DFT results

PBEsol on HSE06 geometries gives a vacancy–Cl defect pair (V_O–Cl_O) in monoclinic zirconium(IV) oxide (charge +2, spin 1/2, on the O site with 3 Zr at a mean 2.09 Å and the O site with 3 Zr at a mean 2.09 Å, about C1 symmetry, nucleus: Zr with 6 O at 2.03 to 2.29 Å and 1 Cl at 2.55 Å, 6.07 Å from the atom with the most spin) (remark: not checked against measurements) a quadrupole coupling eQVzz/h of ⁹¹Zr of -36.9 MHz.